Simulation summary

- cubic Y2O3, Y-site Zn (ZnY), Y site in a shell of 6 O, mean radius 2.28 Å, charge states +1 and 0 with net moments of 2 μB and 1 μB respectively: hybrid DFT (HSE06) (remark: the same atoms are lower as another defect; such energies were too low in their lab check) photon energy of vertical emission on electron capture at charge +1, if radiative 3.64 eV